With r²SCAN, we obtain for Cu2CdSnSeTe3 (Cm) (-2% uniaxial strain along [100]) a unit-cell edge length a of 8.526 angstrom, a b lattice parameter of 8.713 angstrom, a c-axis lattice parameter of 7.460 angstrom, a volumetric mass density of 5.962 g/cm^3, a mean nearest-neighbor separation of 2.539 angstrom and a smallest first-neighbour distance of tellurium of 2.566 angstrom.

Calculations on intermetallic Pd8Sn3 (C2/m) (+1.5% axial strain in the [100] direction) with r²SCAN yield a unit-cell edge length a of 8.742 angstrom, a b lattice parameter of 4.000 angstrom, a c-axis lattice parameter of 10.71 angstrom, a volumetric mass density of 11.20 g/cm^3, a mean nearest-neighbor separation of 2.747 angstrom and a smallest first-neighbour distance of palladium of 2.718 angstrom.

In experiments on Ni2Si (P63/mmc), a = 3.805, c = 4.89 Å (Ni2In type, high-temperature θ form) and the density is 7.91 g/cm³ (θ, hexagonal, high-temperature). Calculations on hexagonal dinickel silicide with r²SCAN yield a unit-cell edge length a of 3.872 angstrom, a c-axis lattice parameter of 4.927 angstrom, a volumetric mass density of 7.551 g/cm^3 and a mean nearest-neighbor separation of 2.312 angstrom.

As measured, InVO4 (phase not stated) has a density of 4.61 g/cm³ (crystalline phase). With HSE06, we obtain for indium vanadate (InVO4) (I41/a) a unit-cell edge length a of 4.881 angstrom, a c-axis lattice parameter of 11.05 angstrom, a volumetric mass density of 5.799 g/cm^3, a mean nearest-neighbor separation of 1.800 angstrom, a smallest first-neighbour distance of vanadium of 1.718 angstrom and a largest V–ligand distance in the first coordination shell of 1.718 angstrom.